Simulation summary

When AuCuIn₂Te₄ (I-4, no. 82) is calculated with PET-OMat-S+D3(BJ) (machine-learned potential), the bulk modulus B is 49 GPa.
When Cd₆Mg₄S₃SeTe₆ (C2, no. 5) is calculated with SevenNet-0 (machine-learned potential), the bulk modulus B is 40 GPa.
We ran DFT-PBEsol on MgY2GeO6 (R-3) and found that its bulk modulus B is 137 GPa.
When Ga₃Mn₂ (P4/m, no. 83) is calculated with MACE-MPA-0 (machine-learned potential), the bulk modulus B is 90 GPa.
When Ca2LaInSeS3 (Pm) is calculated with DFT-PBEsol, the bulk modulus B is 51 GPa.
We ran DFT-r2SCAN on AlMo₄W (C2/m, no. 12) and found that its bulk modulus B is 243 GPa.
We ran DFT-HSE06 on Hf₃Pb (Pm-3m, no. 221) and found that its bulk modulus B is 109 GPa.
We ran PET-OMat-S (machine-learned potential) on PtPd3Ag2 (P21/m) and found that its bulk modulus B is 146 GPa.
We ran DFT-r2SCAN on Br₂Cl₂CsH₂Rb (C2, no. 5) and found that its bulk modulus B is 12 GPa.
When BiO₂Sb₃Sr₈ (Amm2, no. 38) is calculated with MACE-MPA-0 (machine-learned potential), the bulk modulus B is 41 GPa.
We ran SevenNet-0 (machine-learned potential) on Co₂RuSi₃Ti₃ (Amm2, no. 38) and found that its bulk modulus B is 186 GPa.
We ran PET-OMAD-S (machine-learned potential) on AgBi₃Si₂ (Cc, no. 9) and found that its bulk modulus B is 43 GPa.
We ran DFT-PBEsol on CrCo5Ga4 (P4/mmm) and found that its bulk modulus B is 206 GPa.
We ran MACE-MPA-0 (machine-learned potential) on Al₈Co₄IrRh₃ (P4/mmm, no. 123) and found that its bulk modulus B is 202 GPa.
When ScCoGe (P-62m) is calculated with DFT-PBEsol, the bulk modulus B is 146 GPa.
We ran DFT-PBEsol on Al₇Cu₂Hf₃ (R-3m, no. 166) and found that its bulk modulus B is 126 GPa.
We ran DFT-PBEsol on Cr₆Ti₇ (R-3m, no. 166) and found that its bulk modulus B is 173 GPa.
We ran MACE-MPA-0 (machine-learned potential) on BCNb₄ (Fdd2, no. 43) and found that its bulk modulus B is 226 GPa.
We ran PET-MAD-S 1.6 (machine-learned potential) on RhZn₈ (I4/mmm, no. 139) (remark: doubtful: it relaxed to a cell whose proportions differ from the given one's by over 8%) and found that its bulk modulus B is 99 GPa.
We ran SevenNet-l3i5 (machine-learned potential) on VCr3Pt12 (Im-3m) and found that its bulk modulus B is 225 GPa.
When Al₃Co (P-3m1, no. 164) is calculated with EAM (force field), the bulk modulus B is 101 GPa.
When AgGaMg₂Se₄ (I-42m, no. 121) is calculated with DFT-r2SCAN, the bulk modulus B is 53 GPa.
We ran SevenNet-0 (machine-learned potential) on Fe₄NiPt₃ (C2/m, no. 12) and found that its bulk modulus B is 101 GPa.
We ran DFT-r2SCAN on CsRb₂S₂Se₂Ta (Fmm2, no. 42) and found that its bulk modulus B is 16 GPa.